Calculated properties

We ran BEEF-vdW on rev-vdW-DF2 geometries on an ordered monolayer of the alcohol C18H38O (R-OH → RO* + ½ H2, R = octadecyl) on bare Cu(111) surface (4.55 molecules per nm², 1 per cell) (remark: this kind of calculation missed its lab check; such changes were mostly too negative) and found that its change in work function on coating is -1.50 eV.